Calculated properties

1. gaseous CoCp(CO)(CNMe)⁻, doublet, anion of: carbonyl(cyclopentadienyl)(methyl isocyanide)cobalt: ωB97X-D3(BJ) Hirshfeld spin population on the carbonyl ligand -0.15, Hirshfeld spin population on the methyl isocyanide ligand -0.48